Simulation summary

Within DFT-r2SCAN, a Zn atom (bonded to 5 O; to 4 O without the defect; 3.29 Å from the defect) at an O vacancy holding two H (charge 0; as two H on metals; the missing O was bonded to 2 Ga and 2 Zn; nearest metals Ga at 2.2 Å, Ga at 2.4 Å, Zn at 2.5 Å, Zn at 2.6 Å and Ga at 3.6 Å) in amorphous Ga-Zn oxide (Ga:Zn = 2:1) (remark: not checked against measurements; a learned potential made the glass; with the core hole its sign may differ) is found to have a Zn 1s XPS binding energy shift (initial-state approximation) referenced to the mean of all Zn sites in the defect-free film of -0.30 eV and a defect-induced initial-state shift in the Zn 1s binding energy of the same atom of 0.24 eV. HF-induced splitting of Ge(SiH3)3-OH (SiGe model cluster) at its Ge–O bond under aqueous conditions (direct reaction in 1 M etchant without forming an adduct, 3 extra explicit solvent waters) was studied in ωB97M-V/C-PCM//B3LYP-D4 (remark: this method missed its lab check), where its G_rel of the reactant complex (RC) at 25 °C, with the infinitely separated reactants set to zero equals 17.8 kJ/mol, its ΔG(TS) vs. isolated reactants at 25 °C (Ge–F formation, Ge–O scission, 4 H transfers) equals 78.3 kJ/mol and its ΔG_PC relative to isolated reactants (T = 25 °C) equals 2.7 kJ/mol. A Hf atom (bonded to 4 N, and to O of the surface) of intact adsorbed Hf(NMe2)4 on amorphous Si2N2O with surface densities of 1.7 NH2, 3.4 OH and 3.4 NH per nm² (0.85 nm⁻² coverage) was studied in r2SCAN+rVV10 (remark: one small patch, and a learned potential made the glass; the surface is metastable, as it has a lower form), where its shortest Hf–N bond length equals 2.03 Å, its maximum Hf–N bond length equals 2.10 Å, its length of the Hf-O bond to the substrate equals 2.69 Å and its height along the surface normal, measured from the adsorbate-free slab's topmost heavy atom equals 1.5 Å. Within HSE06+rVV10 on r2SCAN+rVV10 geometries, one Cs atom on free-standing monolayer 1T-HfS2 with two S vacancies, one in each face and as close as they can be (remark: the same calculation in r2SCAN+rVV10 missed its lab check) is found to have an E_b at the lowest-energy site, relative to the free atom (positive = bound) of 2.85 eV, a penetration transition-state energy vs. free atom of 0.88 eV, an energy of the lowest-energy site referenced to the adatom on the pristine sheet of 0.04 eV and a saddle-point energy for permeation through the sheet, relative to an adatom on the pristine sheet of 3.77 eV. Within PBE0-D3(BJ)/SMD//B3LYP-D4 with 12 explicit outer waters, [Fe(C3H4N2)2(H2O)4]^3+ + C3H4N2 <=> [Fe(C3H4N2)3(H2O)3]^3+ + H2O (aqueous) (ligand, in any protonation state: imidazole) (remark: the same calculation in ωB97M-V/SMD missed its lab check; the method's mean absolute error on like measurements is 3.3 log units) is found to have a lg K for complex formation at 25 °C of 1.1. Within harmonic transition-state theory on optB88-vdW//rev-vdW-DF2, the reaction Cu(hfac)(cod)* → Cu(cod)* + hfac* on Al-terminated θ-CuAl2(001) precovered with 3.8 C2H5 per nm² (1.83 nm² cell, cod: 1,5-cyclooctadiene, hfac: hexafluoroacetylacetonate) (remark: the same calculation in rev-vdW-DF2 missed its lab check on clean surfaces' barriers; the layer rearranges into a higher form than its reference, and a lower one may exist; may be too fast, as any rise to the separated fragments isn't counted) is found to have a log10 of the probability of reaction per impinging gas molecule at 300 °C, provided the layer does not block it of 0.0. The band of the antisymmetric deformation of CH3 bonded to three Ru (2 modes per cell) at the reacting site after the step OMe* → O* + CH3* (earlier: OMe is adsorbed alone) on bare Ru(0001) surface (cell covering 1.0 square nanometres) was studied in rev-vdW-DF2 (remark: such values missed their lab check in r2SCAN+rVV10; the product may have lower forms), where its intensity-weighted mean harmonic frequency equals 1278 cm-1. Within r2SCAN+rVV10, the reaction Zr* + 4 F* + 3 Sn(acac)2(g) → Zr vacancy + ZrF(acac)3(g) + 3 SnF(acac)(g) at a top Zr atom (originally bonded to 6 F; already out on the surface, 6.4 Å from its lattice site) on fluorinated m-ZrO2(-111), F areal density 18.0 × 10¹⁴ cm⁻² (rebuilt surface geometry, in-plane cell area 1.33 nm²) (remark: this method missed its lab check on which materials etch; the surface has many rebuilt forms, and lower ones may exist; the surface is metastable, as it has a lower form) is found to have an overall reaction energy per removed atom of 1.64 eV. IrSi (Pnma) (structure type MnP, lattice parameters b < a < c, [010] tensile test under uniaxial stress conditions) was studied in DFT-r2SCAN, where its transverse strain perpendicular to the loading direction and to [100] at 1% tensile strain equals -0.5 %, its transverse strain perpendicular to the loading direction and to [100] at 2.5% tensile strain equals -1.2 %, its transverse strain perpendicular to the loading direction and to [100] at 5% tensile strain equals -2.3 %, its transverse strain perpendicular to the loading direction and to [100] at 7.5% tensile strain equals -3.4 %, its transverse strain perpendicular to the loading direction and to [100] at 10% tensile strain equals -4.5 % and its transverse strain perpendicular to the loading direction and to [100] at 12.5% tensile strain equals -5.7 %. Within HSE06-D3(BJ)//r2SCAN+rVV10, the reaction N-H* + MnCp2 → N-Mn(C5H5)* + CpH (first ligand exchange) on β-Si3N4(0001) terminated with 6.0 NH2 and 6.0 NH groups per nm² (cell cross-section 1.50 nm² parallel to the surface) (remark: r2SCAN+rVV10 missed its lab check on barriers) is found to have an activation energy with respect to the adsorbed reactant of 1.33 eV, a ΔE_TS with reactants at infinite separation as reference of 0.29 eV, an E_a,rev (from adsorbed products) of 0.33 eV and a max(E_j − E_i) over all states i and later states j of the reaction path, including the desorbed state of 1.33 eV. Within r2SCAN+rVV10, an O atom (in O2; bonded to O, and to Ga of the surface) of reacted O3 (split into O2 (on As and Ga) and O (on As and Ga)) on bare In0.5Ga0.5As(110) (coverage 0.69 per nm²) (remark: the alloy is an ordered stand-in; other products may be lower) is found to have an O-O bond distance of 1.47 Å, a length of the O-Ga bond to the substrate of 1.95 Å and a height along the surface normal, measured from the adsorbate-free slab's topmost heavy atom of -0.5 Å. An O atom (bonded to 1 O at 1.46 Å and 2 Hf at 2.19 to 2.32 Å; 2.7 Å from the defect's centre; 3.9 Å into the amorphous HfO2 from the interface) at interstitial O (charge 0; 2.8 Å into the amorphous HfO2 from the interface) in a stack of amorphous HfO2 on amorphous In3GaZn2O8 was studied in HSE06 ΔSCF (remark: atoms' shifts narrowly missed their lab check; one small model of the interface; includes a wider rearrangement of the stack; atoms move off their sites), where its O 1s core-level shift relative to the same atom in the defect-free structure equals 2.16 eV. Within DFT-r2SCAN, a Zn atom (bonded to 5 O; 3.68 Å from the defect) at interstitial H (charge +1; as a hydroxyl; nearest metals Ga at 2.4 Å, Ga at 2.5 Å, Ga at 2.5 Å, Zn at 3.0 Å and Ga at 3.1 Å) in amorphous Ga-Zn-O with Ga:Zn = 5:1 (remark: such values missed their lab check; a learned potential made the glass) is found to have a C_Q(⁶⁷Zn) of 16.1 MHz and an EFG asymmetry parameter η of 0.36. An O atom (bonded to 4 Zn; 2.73 Å from the defect) at an O vacancy with one H 3.0 Å away (charge -1; as H on metal; the missing O was bonded to 1 In and 3 Zn; the metals nearest to the vacant site are Zn at 1.4 Å, Zn at 1.5 Å, In at 2.1 Å, Zn at 2.5 Å and Zn at 3.2 Å) in amorphous In-Zn-O with In:Zn = 1:3 was studied in HSE06 on r2SCAN geometries (remark: such values missed their lab check; a learned potential made the glass; it may ionize in a larger cell; metals trap two of the electrons, and in HSE06 such forms are almost never as stable as charge +1), where its ¹⁷O QCC (C_Q) equals 3.13 MHz. Within transition-state theory on RPBE with r2SCAN+rVV10's prefactor, a single Pd adatom on TiN(111) with 1 ML of O occupying the sites of the next N layer (remark: the same calculation in r2SCAN+rVV10 missed its lab check on barriers; an idealized termination) is found to have a hopping rate per path in the easiest direction at 25 °C of 1.4e+10 s⁻¹ and a hopping rate per path in the easiest direction at 100 °C of 3.3e+10 s⁻¹. Within LAK on r2SCAN geometries, a Ga atom (bonded to 5 O at 1.85 to 2.32 Å) in amorphous In-Ga-O with In:Ga = 1:5 (quenched structure 5, no defects) (remark: such values missed their lab check; a learned potential made the glass) is found to have a C_Q (e²qQ/h) of ⁷¹Ga of -29.7 MHz. the aqueous oxidation of the Si-Si bond of Si(OH)3-SiH2BH3⁻ (a cluster model of boron-doped silicon) by HO2⁻ (3 further explicit waters, etchant at 1 mol/L, multistep oxidation) was studied in ωB97M-V/C-PCM//B3LYP-D4 (remark: this method missed its lab check; continuum solvation is poor at so high a charge), where its Gibbs free energy barrier at 25 °C (largest rise from the reactants or any preceding minimum) equals 52.2 kJ/mol and its log10(k_Eyring/s⁻¹) per bond at 25 °C with 1 mol/L etchant equals 3.6. A K dopant on a Ta site in orthorhombic Ta3N5 (Wyckoff position 8f, coordinated by 6 N at 2.09 Å on average) was studied in r2SCAN with HSE06 band edges (remark: a charge may not be stable), where its highest stable charge q equals 4 e. Within binary-encounter-Bethe (BEB) theory on G0W0 levels//ωB97X-D3(BJ), gaseous MoCp2(OH) (name: bis(cyclopentadienyl)(hydroxo)molybdenum) (remark: not checked against measurements) is found to have a total electron impact ionisation cross-section at 8 eV of 1.01 Å², a total electron impact ionisation cross-section at 10 eV of 2.33 Å², a total electron impact ionisation cross-section at 12 eV of 4.50 Å², a total electron impact ionisation cross-section at 15 eV of 8.37 Å², a total electron impact ionisation cross-section at 20 eV of 15.3 Å² and a total electron impact ionisation cross-section at 30 eV of 25.0 Å². An O atom (bonded to 2 In and 1 Ga at 1.84 to 2.13 Å) in amorphous In-Ga-Zn oxide (In:Ga:Zn = 2:3:1) (defect-free, quenched sample 8) was studied in r2SCAN with semicore states (remark: such values missed their lab check; a learned potential made the glass), where its ¹⁷O QCC (C_Q) equals 6.13 MHz. Within LAK on r2SCAN geometries, a Zn atom (bonded to 4 O; 3.41 Å from the defect) at an O vacancy (charge +2; the missing O was bonded to 2 In and 2 Zn; nearest metals Zn at 2.0 Å, In at 2.4 Å, Zn at 2.6 Å, In at 2.9 Å and Zn at 3.3 Å) in amorphous In-Zn oxide (In:Zn = 1:5) (remark: such values missed their lab check; a learned potential made the glass) is found to have a C_Q(⁶⁷Zn) of 22.6 MHz. Within transition-state theory on RPBE with PBEsol's prefactor, a Zr adatom on Rh(110) (remark: the same calculation in r2SCAN+rVV10 missed its lab check on barriers; the adatom is metastable, as it's lower once it enters or rearranges the surface; the prefactor is assumed, and may be tenfold off) is found to have a single-path rate of place exchange between adatom and surface atom at 25 °C of 1.9e+06 s⁻¹, a single-path rate of place exchange between adatom and surface atom at 100 °C of 2.9e+07 s⁻¹, a single-path rate of place exchange between adatom and surface atom at 250 °C of 6.4e+08 s⁻¹ and a single-path rate of place exchange between adatom and surface atom at 400 °C of 3.6e+09 s⁻¹. the transition state for hydrolysis of the Mo-O bond of the MoO2(OH)-OMoO2OH cluster model of MoO3 in water (4 further explicit waters, in pure water, hydrolysis; at this point: Mo-O breaks) was studied in ωB97M-V/SMD//B3LYP-D4, where its Wiberg bond index of the Mo–O bond to the leaving group equals 0.04, its intrinsic atomic orbital partial charge on the central molybdenum atom equals 1.93 e and its net atomic charge of the leaving O from IAO population analysis equals -0.76 e. the SiCl4 adsorbate on the NiSi(111) slab with mixed Ni–Si termination and a pre-existing adlayer of 1.7 CH2CHCH2 units per nm² (1.16 nm² of surface per periodic cell) was studied in RPBE//rev-vdW-DF2 (remark: the same calculation in rev-vdW-DF2 missed its lab check on clean surfaces), where its adsorption energy (negative values indicate binding) equals 0.26 eV and its ΔE_ads relative to the clean surface (positive = weaker adsorption) equals 0.02 eV. CH2CCH2* on Si-terminated NiSi2(111) precovered by CH3* at 5.2 nm⁻² (1.15 nm² of surface per periodic cell) was studied in rev-vdW-DF2 (remark: this method missed its lab check on clean surfaces), where its adsorption energy (negative values indicate binding) equals -1.51 eV and its ΔE_ads relative to the clean surface (positive = weaker adsorption) equals 0.53 eV. the gas-phase protolysis MoO2Cl2 + CH3SH → MoO2(CH3S)Cl + HCl was studied in ωB97M-V//ωB97X-D3(BJ) (remark: this method missed its lab check on activation energies), where its ΔH‡(298 K) relative to separated reactants on the singlet surface equals 57.1 kJ/mol. Within r2SCAN+rVV10, a Cl atom (in C3H9ClSbSeSi; bonded to Sb) of the adsorbed product of the step O-SbCl2* + Se(SiMe3)2 → O-SbCl(Se(SiMe3))* + SiMe3Cl (earlier: SbCl3 binds at O-H and loses Cl as HCl) on SiO2(101) (α-cristobalite, single SiOH: 4.9 nm⁻²) (0.61 nm⁻² coverage) (remark: the product may have lower forms) is found to have a bond length d(Cl-Sb) of 2.42 Å and a height along the surface normal, measured from the adsorbate-free slab's topmost heavy atom of 2.3 Å. Within r2SCAN+rVV10, a free-standing (111) film of 6 cation layers cut from monoclinic (P21/c) HfO2 (bare, doped with 1 Al for Hf and 1 interstitial H per 49 Å² cell, dopants in the outermost cation layer) (remark: not checked against measurements) is found to have an average ECN of Al of 4.8, a ⟨d_bond⟩ of Al of 1.889 Å, a mean Al Bader charge of 2.50 e, a distance between the closest pair of Al and H atoms of 2.62 Å and a mean Δ(bond vector) far from dopants of 0.01 Å. Within transition-state theory on r2SCAN+rVV10, the ligand transfer O* + TaF5 → O-TaF4* + F*, which hands F to a top In atom (originally bonded to 5 O) on clean In2O3(111) surface of the bixbyite phase (simulation cell with a 1.78 nm² cross-section parallel to the surface) (remark: not checked against measurements; a higher saddle may lie on the way; the barrier may be largely the molecule's release from another site; the ligand ends on another atom) is found to have a log10 k (k in s⁻¹) at 150 °C, starting from the adsorbed state of -0.3, a log10 k (k in s⁻¹) at 250 °C, starting from the adsorbed state of 2.4 and a log10 k (k in s⁻¹) at 350 °C, starting from the adsorbed state of 4.2. Within DFT-r2SCAN, an O atom (bonded to 2 In and 2 Ga; to 1 In and 2 Ga without the defect; 3.36 Å from the defect) at an O vacancy (charge +2; the missing O was bonded to 2 In and 1 Ga; nearest metals In at 2.1 Å, In at 2.7 Å, Ga at 3.0 Å, Ga at 3.0 Å and Ga at 3.2 Å) in amorphous In-Ga-O with In:Ga = 1:1 (remark: such values missed their lab check; a learned potential made the glass; includes a lasting rearrangement of the glass; the sign means little, as η is near 1) is found to have a ¹⁷O QCC (C_Q) of 2.65 MHz and an EFG asymmetry parameter η of 0.96. Within HISS, a Nb dopant on a Zr site in monoclinic ZrO2 (total spin moment of 0 μB in the +1 charge state and 1 μB in the 0 charge state) (remark: such values missed their lab check) is found to have an emission FWHM at 0 K for electron capture in charge state +1 of 0.63 eV. Within LAK on r2SCAN geometries, an O atom (bonded to 3 In; 3.00 Å from the defect) at an O vacancy holding one H (charge +1; as H on metal; the missing O was bonded to 3 In; nearest metals In at 1.9 Å, In at 2.0 Å, In at 2.1 Å, In at 3.6 Å and In at 3.7 Å) in amorphous In-Zn oxide (In:Zn = 5:1) (remark: such values missed their lab check; a learned potential made the glass) is found to have a ¹⁷O QCC (C_Q) of 5.22 MHz.